Relaxed structures from a DFT study of W substituting for Ti at the coincidence interface of C54 TiSi2(001) with Si-terminated 3C-SiC(111)

They can include metastable forms and reference structures, such as a clean host or a free molecule. Learned potentials proposed many of the starting structures, and made any amorphous part.

A periodic cell (C28Si70Ti20W), relaxed in r2SCAN with the first 23 atoms held:
119
Lattice="7.1153 4.1324 0 -7.1577 4.1324 0 -0.29 -1.2874 25.1803" pbc="T T T"
Si -1.06 2.913 21.237
Si 0.956 5.28 21.221
Si -0.024 -0.039 21.256
Si 2.013 2.316 21.264
Si -4.133 3.515 21.3
Si 4.022 4.667 21.301
Si -2.12 5.855 21.264
C 3.356 1.147 21.791
C 0.277 1.771 21.862
C -2.76 2.281 21.937
C -5.852 2.922 21.937
C 5.426 3.492 21.93
C 2.333 4.121 21.936
C -0.731 4.649 21.858
Ti -1.344 1.059 23.666
Si -1.376 4.418 23.725
Si 1.046 -0.406 23.824
Si 0.933 2.021 23.757
Si 5.71 2.688 23.832
Si -3.173 2.805 23.844
Si 2.775 3.618 23.831
Ti 0.907 5.341 23.764
Ti 3.352 1.139 23.972
Ti 0.048 4.49 0.623
Si -2.338 2.998 0.74
Ti -4.621 4.466 0.746
Ti 4.734 4.509 0.734
Si 0.109 1.753 0.779
Si 2.468 5.96 0.759
Si -0.008 7.234 0.798
Si 2.378 3.073 0.892
Si -2.283 5.919 0.893
Ti 0.053 0.359 2.924
Si -2.283 1.738 2.913
Si 2.437 1.724 2.923
Si -4.779 3.105 2.919
Si -0.01 3.11 2.861
Si 4.771 3.134 2.919
Ti -2.35 4.459 2.906
Ti 2.394 4.523 2.928
Si 0.06 5.873 2.872
Si -1.18 1.031 5.022
Ti -3.529 2.441 5.035
Ti 1.21 2.427 5.022
Si -1.123 3.848 5.024
Si 3.612 3.806 5.037
Si -3.58 5.168 5.042
Ti -1.178 6.551 5.025
Si -5.876 3.809 5.062
Si 1.151 5.172 5.065
Ti -1.177 2.437 7.114
Si 6.029 3.836 7.131
Si 3.469 5.168 7.125
Si 1.169 1.019 7.169
Ti 3.579 2.44 7.189
Si -3.557 3.837 7.178
Si 1.221 3.813 7.161
Si -1.249 5.182 7.186
Ti 1.14 6.566 7.252
Si 0 1.726 9.229
Si -2.391 3.063 9.226
W 4.739 4.512 9.162
Ti 0.012 4.46 9.304
Si 2.43 5.853 9.317
Si 2.344 3.088 9.364
Ti -4.749 4.489 9.396
Si -2.371 5.958 9.375
Si -0.131 7.353 9.459
Si -2.386 1.622 11.338
Si 0.691 0.429 11.386
Si 3.003 1.946 11.431
Si 0.043 3.034 11.424
Ti -2.24 4.372 11.376
Si -4.422 2.97 11.493
Si 0.132 5.658 11.53
Ti 2.392 4.439 11.551
Ti 5.394 3.263 11.71
Si 0.09 -0.05 13.712
Si 2.071 2.276 13.68
Si -0.998 2.949 13.708
Si 4.1 4.725 13.666
Si -2.084 5.733 13.726
Si -4.083 3.484 13.771
Si 0.954 5.305 13.784
C 5.447 3.462 14.215
C 0.35 1.728 14.329
C 2.374 4.095 14.254
C -2.693 2.321 14.368
C -5.778 2.902 14.424
C -0.686 4.667 14.447
C -3.777 5.247 14.426
Si 0.337 1.721 16.234
Si -2.725 2.311 16.25
Si 5.422 3.483 16.186
Si 2.359 4.088 16.205
Si -5.797 2.905 16.282
Si -0.711 4.671 16.292
Si -3.776 5.258 16.28
C -1.367 1.116 16.835
C 3.723 2.916 16.833
C 1.685 0.544 16.893
C -4.428 1.711 16.861
C 0.666 3.492 16.856
C -2.414 4.078 16.892
C -0.388 6.453 16.869
Si -1.382 1.124 18.741
Si 3.711 2.913 18.745
Si 0.647 3.488 18.744
Si 1.683 0.549 18.774
Si -4.432 1.717 18.756
Si -2.429 4.083 18.769
Si -0.402 6.462 18.752
C -0.019 -0.038 19.375
C 2.004 2.335 19.365
C -1.067 2.896 19.352
C -4.123 3.474 19.391
C 4.043 4.669 19.393
C 0.972 5.269 19.358
C -2.084 5.867 19.366

A periodic cell (C28Si70Ti20W), relaxed in r2SCAN with the first 23 atoms held:
119
Lattice="7.1153 4.1324 0 -7.1577 4.1324 0 -0.29 -1.2874 25.1803" pbc="T T T"
Si -1.06 2.913 21.237
Si 0.956 5.28 21.221
Si -0.024 -0.039 21.256
Si 2.013 2.316 21.264
Si -4.133 3.515 21.3
Si 4.022 4.667 21.301
Si -2.12 5.855 21.264
C 3.356 1.147 21.791
C 0.277 1.771 21.862
C -2.76 2.281 21.937
C -5.852 2.922 21.937
C 5.426 3.492 21.93
C 2.333 4.121 21.936
C -0.731 4.649 21.858
Ti -1.344 1.059 23.666
Si -1.376 4.418 23.725
Si 1.046 -0.406 23.824
Si 0.933 2.021 23.757
Si 5.71 2.688 23.832
Si -3.173 2.805 23.844
Si 2.775 3.618 23.831
Ti 0.907 5.341 23.764
Ti 3.352 1.139 23.972
Ti 0.072 4.501 0.623
Si -2.314 3.007 0.743
Ti -4.6 4.473 0.745
Ti 4.756 4.516 0.74
Si 0.131 1.759 0.776
Si 2.49 5.969 0.756
Si 0.016 7.239 0.801
Si 2.401 3.078 0.894
Si -2.261 5.927 0.893
Ti 0.118 0.366 2.922
Si -2.217 1.746 2.918
Si 2.506 1.729 2.922
Si -4.706 3.109 2.922
Si 0.055 3.117 2.86
Si 4.838 3.138 2.927
Ti -2.285 4.466 2.908
Ti 2.463 4.528 2.925
Si 0.125 5.877 2.871
Si -1.1 1.034 5.028
Ti -3.452 2.45 5.047
Ti 1.291 2.439 5.021
Si -5.802 3.811 5.049
Si 3.689 3.824 5.049
Si -1.04 3.856 5.021
Si -3.498 5.185 5.048
Ti -1.093 6.562 5.034
Si 1.243 5.182 5.058
Si 1.297 1.012 7.144
Ti -1.073 2.442 7.114
Si 1.347 3.826 7.145
Ti 3.702 2.446 7.2
Si 6.112 3.843 7.159
Si -3.445 3.858 7.19
Si -1.152 5.171 7.179
Si 3.641 5.177 7.152
Ti 1.264 6.568 7.232
Si 0.233 1.894 9.145
Si -2.291 3.026 9.243
Ti 4.865 4.506 9.244
Ti 0.158 4.517 9.276
Si 2.557 5.868 9.339
Si 2.478 3.105 9.373
Ti -4.668 4.507 9.4
Si -2.213 5.971 9.39
Si -0.04 7.221 9.421
Si 0.473 0.593 11.171
W -2.175 4.38 11.333
Si -2.45 1.683 11.369
Si 0.122 3.126 11.377
Si 3.116 1.963 11.453
Si -4.417 3.051 11.526
Si 0.095 5.668 11.537
Ti 2.409 4.443 11.617
Ti 5.439 3.36 11.758
Si 0.004 -0.051 13.713
Si 2.027 2.297 13.67
Si -1.109 2.997 13.666
Si 4.072 4.73 13.708
Si -2.143 5.658 13.68
Si -4.161 3.483 13.791
Si 0.904 5.319 13.797
C 5.384 3.437 14.227
C 0.286 1.747 14.276
C 2.332 4.113 14.254
C -2.758 2.334 14.392
C -5.848 2.916 14.433
C -3.835 5.247 14.422
C -0.723 4.672 14.457
Si 0.296 1.73 16.207
Si 5.385 3.475 16.183
Si 2.326 4.096 16.209
Si -2.763 2.319 16.259
Si -5.841 2.915 16.288
Si -0.742 4.676 16.296
Si -3.814 5.265 16.276
C -1.4 1.117 16.826
C 3.687 2.919 16.837
C 1.647 0.553 16.886
C -4.465 1.719 16.865
C 0.635 3.493 16.851
C -2.446 4.087 16.895
C -0.423 6.456 16.879
Si -1.4 1.126 18.735
Si 3.691 2.915 18.746
Si 0.628 3.488 18.741
Si 1.66 0.554 18.77
Si -4.453 1.72 18.757
Si -2.448 4.088 18.77
Si -0.422 6.464 18.756
C -0.036 -0.035 19.377
C 1.987 2.337 19.367
C -1.084 2.898 19.351
C -4.142 3.478 19.391
C 4.027 4.672 19.392
C 0.954 5.27 19.36
C -2.101 5.87 19.37

A periodic cell (C28Si70Ti20W), relaxed in r2SCAN with the first 23 atoms held:
119
Lattice="7.1153 4.1324 0 -7.1577 4.1324 0 -0.29 -1.2874 25.1803" pbc="T T T"
Si -1.06 2.913 21.237
Si 0.956 5.28 21.221
Si -0.024 -0.039 21.256
Si 2.013 2.316 21.264
Si -4.133 3.515 21.3
Si 4.022 4.667 21.301
Si -2.12 5.855 21.264
C 3.356 1.147 21.791
C 0.277 1.771 21.862
C -2.76 2.281 21.937
C -5.852 2.922 21.937
C 5.426 3.492 21.93
C 2.333 4.121 21.936
C -0.731 4.649 21.858
Ti -1.344 1.059 23.666
Si -1.376 4.418 23.725
Si 1.046 -0.406 23.824
Si 0.933 2.021 23.757
Si 5.71 2.688 23.832
Si -3.173 2.805 23.844
Si 2.775 3.618 23.831
Ti 0.907 5.341 23.764
Ti 3.352 1.139 23.972
Ti 0.074 4.502 0.621
Si -2.314 3.01 0.745
Ti -4.6 4.474 0.745
Ti 4.757 4.516 0.744
Si 0.131 1.762 0.776
Si 2.493 5.97 0.756
Si 0.015 7.239 0.801
Si 2.403 3.08 0.895
Si -2.261 5.924 0.894
Ti 0.119 0.367 2.918
Si -2.215 1.748 2.918
Si 2.506 1.73 2.923
Si -4.705 3.11 2.92
Si 0.056 3.117 2.859
Si 4.842 3.136 2.929
Ti -2.283 4.467 2.915
Ti 2.465 4.53 2.928
Si 0.126 5.879 2.869
Si -1.098 1.03 5.024
Ti 1.289 2.438 5.024
Ti -3.45 2.451 5.044
Si -5.798 3.819 5.041
Si 3.697 3.82 5.049
Si -1.036 3.857 5.026
Ti -1.086 6.563 5.037
Si -3.502 5.186 5.053
Si 1.243 5.19 5.057
Si 1.31 1.02 7.147
Ti -1.079 2.447 7.111
Si 1.393 3.832 7.138
Si 3.655 5.181 7.146
Ti 3.701 2.449 7.212
Si 6.108 3.831 7.153
Si -3.439 3.858 7.186
Si -1.184 5.178 7.192
Ti 1.28 6.571 7.231
Si 0.211 1.864 9.127
W 0.161 4.491 9.245
Ti 4.896 4.516 9.25
Si -2.255 3.075 9.251
Si 2.539 5.84 9.32
Si 2.472 3.114 9.363
Ti -4.668 4.498 9.415
Si -2.234 5.96 9.418
Si -0.033 7.189 9.425
Si 0.414 0.617 11.143
Si -2.414 1.656 11.411
Si 0.096 3.144 11.401
Ti -2.228 4.359 11.388
Si 3.054 1.991 11.451
Si -4.402 2.967 11.505
Si 0.064 5.673 11.492
Ti 2.39 4.462 11.588
Ti 5.393 3.325 11.784
Si 0.003 -0.05 13.695
Si 2.033 2.292 13.664
Si -1.087 2.956 13.684
Si 4.061 4.738 13.707
Si -2.139 5.742 13.733
Si -4.143 3.482 13.78
Si 0.911 5.305 13.768
C 0.297 1.737 14.28
C 5.383 3.464 14.253
C 2.327 4.105 14.257
C -2.754 2.332 14.402
C -5.844 2.912 14.405
C -0.731 4.672 14.428
C -3.828 5.25 14.426
Si 0.299 1.728 16.21
Si 5.385 3.487 16.196
Si 2.324 4.096 16.207
Si -2.764 2.319 16.265
Si -5.84 2.913 16.272
Si -0.745 4.676 16.282
Si -3.812 5.265 16.279
C -1.397 1.123 16.835
C 3.687 2.922 16.839
C 0.632 3.495 16.845
C 1.648 0.55 16.881
C -4.468 1.719 16.862
C -2.445 4.088 16.894
C -0.422 6.456 16.869
Si -1.399 1.128 18.74
Si 3.69 2.916 18.747
Si 0.626 3.489 18.739
Si 1.661 0.553 18.767
Si -4.455 1.721 18.755
Si -2.447 4.09 18.77
Si -0.421 6.463 18.751
C -0.036 -0.036 19.375
C 1.986 2.337 19.364
C -1.084 2.899 19.352
C -4.141 3.479 19.389
C 4.026 4.674 19.391
C 0.954 5.27 19.358
C -2.1 5.871 19.368

A periodic cell (C28Si70Ti20W), relaxed in r2SCAN with the first 23 atoms held:
119
Lattice="7.1153 4.1324 0 -7.1577 4.1324 0 -0.29 -1.2874 25.1803" pbc="T T T"
Si -1.06 2.913 21.237
Si 0.956 5.28 21.221
Si -0.024 -0.039 21.256
Si 2.013 2.316 21.264
Si -4.133 3.515 21.3
Si 4.022 4.667 21.301
Si -2.12 5.855 21.264
C 3.356 1.147 21.791
C 0.277 1.771 21.862
C -2.76 2.281 21.937
C -5.852 2.922 21.937
C 5.426 3.492 21.93
C 2.333 4.121 21.936
C -0.731 4.649 21.858
Ti -1.344 1.059 23.666
Si -1.376 4.418 23.725
Si 1.046 -0.406 23.824
Si 0.933 2.021 23.757
Si 5.71 2.688 23.832
Si -3.173 2.805 23.844
Si 2.775 3.618 23.831
Ti 0.907 5.341 23.764
Ti 3.352 1.139 23.972
Ti 0.056 4.489 0.624
Si -2.331 2.999 0.743
Ti -4.614 4.463 0.744
Ti 4.742 4.507 0.742
Si 0.118 1.749 0.78
Si 2.476 5.961 0.758
Si 0.001 7.231 0.801
Si 2.387 3.067 0.892
Si -2.276 5.915 0.895
Ti 0.078 0.354 2.927
Si -2.259 1.738 2.922
Si 2.465 1.721 2.922
Si -4.746 3.094 2.916
Si 0.015 3.103 2.863
Si 4.796 3.127 2.926
Ti -2.324 4.455 2.914
Ti 2.422 4.516 2.921
Si 0.086 5.866 2.872
Si -1.157 1.016 5.033
Ti 1.244 2.417 5.029
Si -5.845 3.789 5.047
Si -1.087 3.834 5.031
Si 3.64 3.808 5.043
Ti -1.144 6.542 5.029
Ti -3.508 2.432 5.051
Si -3.554 5.168 5.051
Si 1.19 5.157 5.05
Ti -1.136 2.419 7.132
Si 6.047 3.817 7.15
Si 3.58 5.171 7.145
Si 1.192 0.978 7.154
Ti 3.635 2.428 7.206
Si -3.483 3.84 7.201
Si 1.267 3.799 7.15
Si -1.221 5.156 7.171
Ti 1.186 6.544 7.23
Si 0.145 1.83 9.17
Ti 4.783 4.468 9.23
Si -2.331 3.029 9.257
Ti 0.064 4.47 9.288
Si 2.463 5.837 9.315
Si 2.382 3.085 9.362
W -4.743 4.475 9.404
Si -2.328 5.92 9.393
Si -0.099 7.224 9.434
Si 0.465 0.567 11.236
Si -2.474 1.632 11.361
Si 3.054 1.961 11.427
Si 0.066 3.084 11.411
Ti -2.246 4.343 11.386
Si -4.456 2.978 11.496
Si 0.104 5.67 11.515
Ti 2.37 4.44 11.582
Ti 5.385 3.288 11.737
Si 0.041 -0.045 13.704
Si 2.054 2.283 13.669
Si -1.029 2.955 13.699
Si 4.075 4.734 13.688
Si -2.102 5.743 13.728
Si -4.116 3.502 13.769
Si 0.933 5.313 13.775
C 5.414 3.47 14.236
C 0.328 1.733 14.308
C 2.349 4.102 14.254
C -2.724 2.336 14.372
C -5.81 2.918 14.409
C -0.704 4.673 14.44
C -3.795 5.258 14.426
Si 0.32 1.727 16.224
Si 5.404 3.49 16.192
Si 2.342 4.094 16.204
Si -2.744 2.321 16.252
Si -5.817 2.916 16.275
Si -0.726 4.677 16.289
Si -3.791 5.268 16.28
C -1.382 1.125 16.832
C 3.706 2.924 16.837
C 1.67 0.551 16.887
C -4.447 1.72 16.856
C 0.65 3.496 16.851
C -2.427 4.087 16.892
C -0.403 6.459 16.868
Si -1.391 1.129 18.739
Si 3.702 2.917 18.747
Si 0.638 3.49 18.741
Si 1.673 0.553 18.771
Si -4.443 1.722 18.753
Si -2.437 4.089 18.769
Si -0.41 6.465 18.751
C -0.027 -0.035 19.374
C 1.996 2.338 19.365
C -1.075 2.9 19.352
C -4.131 3.478 19.389
C 4.035 4.674 19.391
C 0.964 5.272 19.357
C -2.091 5.871 19.366

A periodic cell (C28Si70Ti20W), relaxed in r2SCAN with the first 23 atoms held:
119
Lattice="7.1153 4.1324 0 -7.1577 4.1324 0 -0.29 -1.2874 25.1803" pbc="T T T"
Si -1.06 2.913 21.237
Si 0.956 5.28 21.221
Si -0.024 -0.039 21.256
Si 2.013 2.316 21.264
Si -4.133 3.515 21.3
Si 4.022 4.667 21.301
Si -2.12 5.855 21.264
C 3.356 1.147 21.791
C 0.277 1.771 21.862
C -2.76 2.281 21.937
C -5.852 2.922 21.937
C 5.426 3.492 21.93
C 2.333 4.121 21.936
C -0.731 4.649 21.858
Ti -1.344 1.059 23.666
Si -1.376 4.418 23.725
Si 1.046 -0.406 23.824
Si 0.933 2.021 23.757
Si 5.71 2.688 23.832
Si -3.173 2.805 23.844
Si 2.775 3.618 23.831
Ti 0.907 5.341 23.764
Ti 3.352 1.139 23.972
Ti 0.073 4.492 0.621
Si -2.312 3.001 0.743
Ti -4.599 4.463 0.741
Ti 4.756 4.507 0.742
Si 0.131 1.751 0.774
Si 2.492 5.963 0.755
Si 0.018 7.229 0.799
Si 2.403 3.065 0.892
Si -2.26 5.915 0.891
Ti 0.13 0.354 2.916
Si -2.206 1.737 2.917
Si 2.521 1.716 2.922
Si -4.692 3.096 2.92
Si 0.069 3.1 2.858
Si 4.849 3.123 2.925
Ti -2.271 4.455 2.91
Ti 2.481 4.513 2.917
Si 0.14 5.863 2.863
Si -1.092 1.009 5.023
Ti 1.3 2.408 5.026
Si -5.797 3.798 5.035
Si -1.031 3.834 5.026
Si 1.257 5.149 5.034
Ti -1.079 6.54 5.021
Ti -3.443 2.421 5.053
Si 3.7 3.792 5.05
Si -3.481 5.164 5.057
Ti -1.053 2.414 7.113
Si 1.369 3.811 7.128
Si 6.144 3.813 7.136
Si 1.336 0.98 7.164
Ti 3.726 2.423 7.219
Si -3.408 3.834 7.197
Si 3.688 5.141 7.162
Si -1.12 5.151 7.159
Ti 1.331 6.532 7.171
Si 0.228 1.879 9.159
Si -2.233 3.038 9.252
Ti 0.162 4.494 9.266
Ti 4.937 4.465 9.273
Si 2.569 5.812 9.311
Si 0.029 7.13 9.264
Si 2.439 3.096 9.353
Ti -4.629 4.488 9.418
Si -2.165 5.96 9.453
Si 0.342 0.501 11.067
Si -2.46 1.658 11.376
Si 3.11 2.041 11.428
Si 0.068 3.142 11.405
Ti -2.257 4.345 11.386
Si 0.017 5.73 11.435
Si -4.452 2.972 11.499
Ti 2.34 4.46 11.611
W 5.386 3.361 11.901
Si 2.013 2.311 13.644
Si -0.048 -0.048 13.729
Si -1.075 2.967 13.682
Si 4.037 4.738 13.728
Si 0.89 5.325 13.748
Si -4.161 3.495 13.769
Si -2.145 5.791 13.786
C 0.288 1.741 14.284
C 5.35 3.49 14.333
C 2.305 4.119 14.257
C -2.759 2.343 14.38
C -5.864 2.927 14.401
C -0.747 4.689 14.425
C -3.841 5.266 14.411
Si 0.293 1.735 16.213
Si 5.37 3.503 16.234
Si 2.312 4.105 16.206
Si -2.77 2.329 16.257
Si -5.85 2.922 16.27
Si -0.754 4.686 16.284
Si -3.823 5.276 16.275
C -1.405 1.139 16.845
C 3.672 2.929 16.848
C 0.622 3.504 16.845
C 1.642 0.558 16.881
C -4.475 1.73 16.856
C -2.454 4.097 16.888
C -0.43 6.465 16.875
Si -1.404 1.138 18.746
Si 0.621 3.495 18.739
Si 1.657 0.557 18.768
Si -4.459 1.728 18.753
Si 3.681 2.92 18.753
Si -2.453 4.095 18.768
Si -0.424 6.467 18.756
C -0.04 -0.031 19.375
C 1.979 2.34 19.366
C -1.089 2.907 19.353
C -4.145 3.483 19.387
C 4.021 4.679 19.391
C 0.952 5.274 19.357
C -2.105 5.875 19.367

A periodic cell (C28Si70Ti20W), relaxed in r2SCAN with the first 23 atoms held:
119
Lattice="7.1153 4.1324 0 -7.1577 4.1324 0 -0.29 -1.2874 25.1803" pbc="T T T"
Si -1.06 2.913 21.237
Si 0.956 5.28 21.221
Si -0.024 -0.039 21.256
Si 2.013 2.316 21.264
Si -4.133 3.515 21.3
Si 4.022 4.667 21.301
Si -2.12 5.855 21.264
C 3.356 1.147 21.791
C 0.277 1.771 21.862
C -2.76 2.281 21.937
C -5.852 2.922 21.937
C 5.426 3.492 21.93
C 2.333 4.121 21.936
C -0.731 4.649 21.858
Ti -1.344 1.059 23.666
Si -1.376 4.418 23.725
Si 1.046 -0.406 23.824
Si 0.933 2.021 23.757
Si 5.71 2.688 23.832
Si -3.173 2.805 23.844
Si 2.775 3.618 23.831
Ti 0.907 5.341 23.764
Ti 3.352 1.139 23.972
Ti 0.082 4.533 0.617
Si -2.304 3.038 0.74
Ti -4.591 4.504 0.736
Ti 4.761 4.548 0.731
Si 2.496 6 0.747
Si 0.134 1.792 0.768
Si 0.023 7.273 0.793
Si 2.406 3.107 0.886
Si -2.256 5.957 0.886
Si 0.041 3.16 2.85
Ti 0.101 0.411 2.907
Si -2.229 1.787 2.906
Si 2.49 1.772 2.909
Si -4.721 3.155 2.905
Si 4.823 3.182 2.912
Ti -2.298 4.51 2.899
Ti 2.448 4.572 2.906
Si 0.108 5.92 2.858
Si -1.101 1.116 5.014
Ti -3.459 2.53 5.025
Ti 1.287 2.516 5.008
Si -5.807 3.899 5.022
Si -1.047 3.936 5.01
Si 3.678 3.902 5.02
Si -3.5 5.261 5.032
Si 1.247 5.259 5.033
Ti -1.098 6.644 5.014
Si 1.28 1.1 7.135
Ti -1.087 2.532 7.096
Si 1.317 3.914 7.125
Si 6.089 3.937 7.133
Si 3.639 5.27 7.119
Ti 3.685 2.537 7.16
Si -3.458 3.948 7.167
Si -1.175 5.271 7.157
Ti 1.233 6.67 7.177
Si 0.205 1.969 9.141
Si -2.259 3.173 9.236
Ti 0.122 4.606 9.242
Ti 4.839 4.601 9.214
Si 2.542 6.055 9.22
Si 2.451 3.191 9.286
Ti -4.66 4.632 9.389
Si -2.273 6.048 9.371
Si -0.091 7.315 9.383
Si 0.497 0.662 11.163
W 2.424 4.709 11.253
Si -2.383 1.768 11.378
Si 0.195 3.247 11.386
Ti -2.181 4.486 11.364
Si 2.924 2.161 11.517
Si -4.389 3.137 11.483
Si 0.143 5.793 11.482
Ti 5.402 3.375 11.758
Si 0.019 -0.097 13.71
Si -1.053 2.884 13.675
Si 3.969 4.691 13.669
Si -2.11 5.731 13.74
Si 2.071 2.227 13.751
Si -4.132 3.461 13.801
Si 0.987 5.21 13.765
C 5.376 3.45 14.228
C 0.315 1.677 14.313
C -2.751 2.284 14.376
C -5.825 2.852 14.402
C 2.335 4.015 14.391
C -0.706 4.621 14.402
C -3.783 5.198 14.463
Si 0.306 1.69 16.23
Si 5.384 3.463 16.194
Si -2.757 2.282 16.255
Si -5.826 2.871 16.272
Si 2.333 4.045 16.268
Si -0.732 4.636 16.272
Si -3.787 5.224 16.303
C -1.395 1.092 16.842
C 1.661 0.513 16.888
C -4.456 1.687 16.88
C 3.707 2.88 16.872
C 0.629 3.458 16.873
C -2.426 4.047 16.901
C -0.416 6.425 16.857
Si -1.398 1.108 18.744
Si -0.416 6.442 18.746
Si 1.667 0.532 18.772
Si -4.447 1.706 18.763
Si 3.703 2.891 18.762
Si 0.625 3.468 18.751
Si -2.436 4.065 18.774
C -0.032 -0.054 19.375
C 1.99 2.319 19.37
C -1.081 2.878 19.363
C -4.134 3.464 19.396
C 4.03 4.656 19.4
C 0.958 5.255 19.361
C -2.091 5.849 19.375

A slab (C28Si70Ti20W, net moment 0.5 μB), relaxed in r2SCAN with the first 23 atoms held:
119
Lattice="7.1153 4.1324 0 -7.1577 4.1324 0 0 0 36.32" pbc="T T F"
Si 2.013 2.316 14.02
Si -1.06 2.913 13.993
Si 0.956 5.28 13.977
Si -2.12 5.855 14.02
Si -0.066 8.226 14.012
Si -4.133 3.515 14.056
Si 4.022 4.667 14.057
C -3.802 5.279 14.547
C 0.277 1.771 14.618
C -0.731 4.649 14.614
C -2.76 2.281 14.693
C 5.426 3.492 14.686
C 2.333 4.121 14.692
C 1.263 7.054 14.693
Ti -1.344 1.059 16.422
Si 0.933 2.021 16.514
Si -1.376 4.418 16.481
Ti 0.907 5.341 16.52
Si -3.173 2.805 16.6
Si 2.775 3.618 16.587
Si -6.112 3.726 16.58
Si -1.448 6.82 16.588
Ti -3.806 5.271 16.728
Si 2.006 2.318 6.502
Si -1.057 2.916 6.505
Si -4.112 3.499 6.5
Si 4.035 4.677 6.502
Si 0.969 5.273 6.504
Si -2.089 5.854 6.5
Si -0.062 8.226 6.504
C 0.304 1.733 7.103
C -2.753 2.316 7.103
C 5.397 3.494 7.098
C 2.332 4.092 7.1
C -0.728 4.682 7.11
C -3.79 5.271 7.102
C 1.302 7.046 7.101
Si 0.304 1.729 9.001
Si -2.756 2.318 8.999
Si 5.394 3.498 8.995
Si 2.331 4.09 8.998
Si -0.733 4.682 9.003
Si -3.792 5.273 8.999
Si 1.302 7.044 9
C -1.395 1.134 9.617
C 3.695 2.912 9.617
C 0.629 3.503 9.615
C -2.433 4.091 9.619
C -5.487 4.682 9.622
C 2.664 5.857 9.62
C -0.396 6.454 9.615
Si -1.398 1.135 11.507
Si 3.695 2.909 11.511
Si 0.625 3.494 11.501
Si -2.439 4.093 11.512
Si -5.484 4.684 11.516
Si 2.671 5.859 11.512
Si -0.405 6.46 11.501
C 1.986 2.336 12.121
C -1.083 2.905 12.113
C -4.131 3.482 12.143
C 0.964 5.272 12.117
C -2.089 5.87 12.121
C -0.07 8.229 12.126
C 4.029 4.672 12.152
Ti -0.23 3.203 18.556
Si -0.165 0.468 18.716
Si -2.612 1.713 18.68
Ti -4.9 3.178 18.684
Ti 4.455 3.22 18.681
Si 2.185 4.674 18.693
Si -0.289 5.941 18.738
Si 2.1 1.779 18.828
Si -2.561 4.63 18.831
Si -0.264 1.814 20.799
Si -0.193 4.581 20.805
Ti -2.598 3.167 20.851
Ti 2.148 3.231 20.856
Si -4.971 4.565 20.862
Si 4.582 4.585 20.863
Si 2.092 5.943 20.858
Si -2.632 5.969 20.866
Ti -0.245 7.336 20.859
Ti 0.965 1.134 22.967
Si -1.359 2.543 22.976
Si 3.368 2.52 22.973
Si -3.825 3.87 22.984
Si 0.916 3.874 22.977
Si 5.688 3.864 22.975
Ti -1.413 5.258 22.976
Ti 3.337 5.274 22.989
Si 0.991 6.658 22.972
Ti -1.415 1.133 25.088
Si -3.768 2.549 25.13
Si 1.04 2.543 25.079
Si -6.2 3.853 25.1
Si -1.519 3.857 25.123
Si 3.327 3.862 25.081
Ti -3.788 5.273 25.11
Ti 0.931 5.269 25.12
Si -1.38 6.648 25.119
Si -0.107 0.59 27.145
Si -2.59 1.769 27.246
Si 2.134 1.787 27.225
W -0.209 3.181 27.202
Ti 4.523 3.174 27.224
Si 2.131 4.538 27.19
Ti -4.993 3.196 27.34
Si -2.618 4.615 27.32
Si -0.36 5.827 27.314
Si 0.045 7.514 29.075
Ti 2.172 3.203 29.341
Si -4.299 4.902 29.325
Si 2.359 5.692 29.26
Ti -2.531 3.045 29.354
Si -0.166 1.875 29.466
Si 4.587 4.521 29.511
Ti -2.021 6.071 29.537
Si -0.162 4.264 29.641
